Simulation summary

r²SCAN predicts that a neutral indium monovacancy (VIn) in Co3InSnS2 in R-3m (In-rich limit) has a defect formation energy of 2.7 eV. r²SCAN gives a neutral selenium monovacancy (VSe) in Sc2AsSe in R-3m (Se-rich limit) a defect formation energy of 4.3 eV. r²SCAN gives a neutral sulfur monovacancy (VS) in ellisite (Tl3AsS3) in R3m (S-rich limit) a defect formation energy of 1.7 eV. r²SCAN gives a neutral oxygen monovacancy (VO) in Hg2NiTeO6 in R-3 (O-rich limit) a defect formation energy of 2.5 eV. r2SCANh predicts that a neutral oxygen monovacancy (VO) in argutite (germania) (O-rich limit) has a defect formation energy of 5.2 eV. r²SCAN predicts that a neutral oxygen monovacancy (VO) in TlSmW2O8 in C2/c (O-rich limit) has a defect formation energy of 5.4 eV. r2SCAN+rVV10 predicts that a neutral vanadium monovacancy (v_V) in CaVO2 in R-3m (V-rich limit) has a defect formation energy of 1.7 eV. r²SCAN predicts that a neutral oxygen monovacancy (VO) in HfSn2O6 in Pbcn (O-rich limit) has a defect formation energy of 4.4 eV. r²SCAN predicts that a neutral Cu vacancy in Cu2HgSnTeSe3 in Cm (Cu-rich) has a defect formation energy of 0.4 eV. r²SCAN gives a neutral zinc monovacancy (VZn) in L12 Pt3Zn (Zn-rich limit) a defect formation energy of 2.1 eV. r²SCAN gives a neutral nitrogen monovacancy (VN) in InGa2N3 in Cmc2_1 (N-rich limit) a defect formation energy of 2.3 eV. r²SCAN gives a neutral O vacancy in NaNb3O8 in Ibam (O-rich) a defect formation energy of 3.9 eV. r2SCAN+U predicts that a neutral oxygen monovacancy (VO) in AgCoPO4 in P-1 (O-rich limit) has a defect formation energy of 4.2 eV. r2SCAN+rVV10 gives a neutral Se vacancy in Tb5SiSe5 in C2/m (Se-rich) a defect formation energy of 4.9 eV. r2SCAN+rVV10 gives a neutral copper monovacancy (VCu) in Cu2MgSnTe4 in I-42m (Cu-rich limit) a defect formation energy of 0.3 eV. r2SCAN+rVV10 gives a neutral tellurium monovacancy (VTe) in Na3SbTe3 in P2_13 (Te-rich limit) a defect formation energy of 1.7 eV.